Simulation summary

gaseous Sn(OH)(Me-amd), name: (N,N'-dimethylacetamidinato)(hydroxo)tin by G0W0@ωB97X-D3(BJ)//ωB97X-D3(BJ) (remark: not checked against measurements) => IE of occupied level 2, numbered from the top with degenerate levels merged 8.5 eV, IE of occupied level 3, numbered from the top with degenerate levels merged 10.2 eV, IE of occupied level 4, numbered from the top with degenerate levels merged 10.4 eV, IE of occupied level 5, numbered from the top with degenerate levels merged 11.4 eV, IE of occupied level 6, numbered from the top with degenerate levels merged 12.1 eV, IE of occupied level 7, numbered from the top with degenerate levels merged 13.0 eV
gaseous SnMeEt, name: ethyl(methyl)tin by G0W0@ωB97X-D3(BJ)//ωB97X-D3(BJ) (remark: not checked against measurements) => IE of occupied level 2, numbered from the top with degenerate levels merged 9.5 eV, IE of occupied level 3, numbered from the top with degenerate levels merged 12.4 eV, IE of occupied level 4, numbered from the top with degenerate levels merged 12.7 eV, IE of occupied level 5, numbered from the top with degenerate levels merged 13.8 eV, IE of occupied level 6, numbered from the top with degenerate levels merged 14.9 eV, IE of occupied level 7, numbered from the top with degenerate levels merged 15.1 eV
gaseous AlBr3(NCMe), name: (acetonitrile)tribromoaluminium by G0W0@ωB97X-D3(BJ)//ωB97X-D3(BJ) (remark: not checked against measurements) => IE of occupied level 2, numbered from the top with degenerate levels merged 10.2 eV, IE of occupied level 3, numbered from the top with degenerate levels merged 10.6 eV, IE of occupied level 4, numbered from the top with degenerate levels merged 11.8 eV, IE of occupied level 5, numbered from the top with degenerate levels merged 13.4 eV, IE of occupied level 6, numbered from the top with degenerate levels merged 15.0 eV, IE of occupied level 7, numbered from the top with degenerate levels merged 17.9 eV
gaseous AlFBr2, name: dibromofluoroaluminium by G0W0@ωB97X-D3(BJ)//ωB97X-D3(BJ) (remark: not checked against measurements) => IE of occupied level 2, numbered from the top with degenerate levels merged 11.6 eV, IE of occupied level 3, numbered from the top with degenerate levels merged 12.0 eV, IE of occupied level 4, numbered from the top with degenerate levels merged 12.9 eV, IE of occupied level 5, numbered from the top with degenerate levels merged 14.4 eV, IE of occupied level 6, numbered from the top with degenerate levels merged 15.7 eV, IE of occupied level 7, numbered from the top with degenerate levels merged 17.2 eV
gaseous AlMe3(C2H4), name: (ethylene)trimethylaluminium by G0W0@ωB97X-D3(BJ)//ωB97X-D3(BJ) (remark: not checked against measurements) => IE of occupied level 2, numbered from the top with degenerate levels merged 10.9 eV, IE of occupied level 3, numbered from the top with degenerate levels merged 13.2 eV, IE of occupied level 4, numbered from the top with degenerate levels merged 13.3 eV, IE of occupied level 5, numbered from the top with degenerate levels merged 13.5 eV, IE of occupied level 6, numbered from the top with degenerate levels merged 13.6 eV, IE of occupied level 7, numbered from the top with degenerate levels merged 14.0 eV
gaseous InCl2(OEt), name: dichloro(ethoxo)indium by G0W0@ωB97X-D3(BJ)//ωB97X-D3(BJ) (remark: not checked against measurements) => IE of occupied level 2, numbered from the top with degenerate levels merged 10.9 eV, IE of occupied level 3, numbered from the top with degenerate levels merged 11.9 eV, IE of occupied level 4, numbered from the top with degenerate levels merged 12.1 eV, IE of occupied level 5, numbered from the top with degenerate levels merged 12.3 eV, IE of occupied level 6, numbered from the top with degenerate levels merged 12.8 eV, IE of occupied level 7, numbered from the top with degenerate levels merged 13.7 eV
gaseous ZnH(OH), name: hydrido(hydroxo)zinc by G0W0@ωB97X-D3(BJ)//ωB97X-D3(BJ) (remark: not checked against measurements) => IE of occupied level 2, numbered from the top with degenerate levels merged 11.5 eV, IE of occupied level 3, numbered from the top with degenerate levels merged 12.4 eV, IE of occupied level 4, numbered from the top with degenerate levels merged 15.2 eV, IE of occupied level 5, numbered from the top with degenerate levels merged 17.7 eV, IE of occupied level 6, numbered from the top with degenerate levels merged 18.2 eV, IE of occupied level 7, numbered from the top with degenerate levels merged 29.8 eV
gaseous Zn(OH)(iPr-amd), name: (N,N'-diisopropylacetamidinato)(hydroxo)zinc by G0W0@ωB97X-D3(BJ)//ωB97X-D3(BJ) (remark: not checked against measurements) => IE of occupied level 2, numbered from the top with degenerate levels merged 10.0 eV, IE of occupied level 3, numbered from the top with degenerate levels merged 10.1 eV, IE of occupied level 4, numbered from the top with degenerate levels merged 10.3 eV, IE of occupied level 5, numbered from the top with degenerate levels merged 11.4 eV, IE of occupied level 6, numbered from the top with degenerate levels merged 11.4 eV, IE of occupied level 7, numbered from the top with degenerate levels merged 12.2 eV